crystal & symmetry & case & theory & wavenumber of the lowest-lying optical phonon at the Brillouin zone centre (negative if imaginary) [cm-1] \\
\hline
tetragonal RbCd$_{2}$AsS & I$\bar{4}$m2, #119 & - & PET-MAD-S 1.6 (machine-learned potential) & 32.77 \\
tetragonal Sr$_{2}$MgWO$_{6}$ & I4/m, #87 & +2% equibiaxial strain in (001), other strain components zero & PBE & -55.66 \\
hexagonal ordered W$_{0.5}$Mo$_{0.5}$STe & P$\bar{6}$m2, #187 & P = 6 GPa & r2SCAN+rVV10 & 39.00 \\
InAl2P2Sb & P3m1 & - & PBE & 46.84 \\
hexagonal AlSn & P$\bar{6}$m2, #187 & under uniaxial strain of -4.5% in the [0001] direction, other dimensions fixed & PBE & 127.6 \\
tetragonal PbSnTe$_{2}$ & P4/mmm, #123 & +0.75% [100] uniaxial strain & vdW-DF & -53.42 \\
HgZnTe2 & P-4m2 & -4.5% uniaxial strain along [001], other dimensions held & PBE & 26.91 \\
trigonal NbCrCN & P3m1, #156 & - & MACE-MPA-0 (machine-learned potential) & 116.9 \\
Na2MgZnAs2 & P-4m2 & -2% biaxial strain in the (001) plane & LDA & 107.0 \\
MoNbCN & R3m & - & MACE-MPA-0 (machine-learned potential) & -57.80 \\
tetragonal ScIrSi$_{3}$ & I4mm, #107 & - & MACE-MPA-0 (machine-learned potential) & 91.34 \\
trigonal ordered CuIn$_{0.5}$Ga$_{0.5}$O$_{2}$ & P$\bar{3}$m1, #164 & - & LDA & 45.54 \\